Calculated properties

crystal  symmetry  method  result
PbEuTe2  P4/mmm, tetragonal  r2SCAN+rVV10  highest magnetic moment on any atom 6.89 μB; saturation magnetization 0.00 T; energetic preference for ferromagnetism over the lowest-lying alternative ordering -5 meV per magnetic atom
MnAsO4  I41md  DFT-r2SCAN  mass density 5.47 g cm⁻³; cohesion energy 4.49 eV per atom; DOS at the Fermi level 0.135 per eV per atom